First-principles data

HSE06 gives Va_O in α-aluminum(III) oxide (charge +1, spin 1/2, about C2 symmetry, nucleus: Al with 5 O at 1.79 to 1.96 Å, 2.94 Å from the atom with the most spin, mean of 2 alike) (remark: the isotropic part lacks core polarization) a principal ²⁷Al hyperfine value (smallest in size) of 24.2 MHz, a principal ²⁷Al hyperfine value (middle in size) of 24.3 MHz and a principal ²⁷Al hyperfine value (largest in size) of 41.7 MHz.
HSE06 predicts that O on N's site next to a vacancy of Al in wurtzite AlN (P63mc) (charge -1, spin 1/2, about C1 symmetry, nucleus: Al with 4 N at 1.87 to 1.90 Å, 1.87 Å from the atom with the most spin) (remark: the isotropic part lacks core polarization) has a principal ²⁷Al hyperfine value (smallest in size) of -26.4 MHz, a principal ²⁷Al hyperfine value (middle in size) of -29.2 MHz and a principal ²⁷Al hyperfine value (largest in size) of -29.6 MHz.